monoclinic LaS6Tm3 (space group P21/m)
functional: r²SCAN
E_f: -2.46 eV per atom

orthorhombic AgCrF4 (space group Fdd2)
functional: r2SCAN+U
E_f: -2.35 eV per atom

K2FeSe2 (space group Ibam)
functional: HSE06
E_f: -1.11 eV per atom

FePd2Be3 (space group P4/mmm)
functional: r²SCAN
E_f: -0.37 eV per atom

monoclinic Mo2S5W (space group Cm)
functional: r2SCAN+rVV10
E_f: -0.71 eV per atom

orthorhombic BeO6P2 (space group Fdd2)
functional: PBE0
E_f: -2.44 eV per atom

tetragonal IrPd8Tm (space group P4/m)
functional: r²SCAN
E_f: -0.31 eV per atom

tetragonal B2CaH8 (space group P42/m)
functional: r²SCAN
E_f: -0.40 eV per atom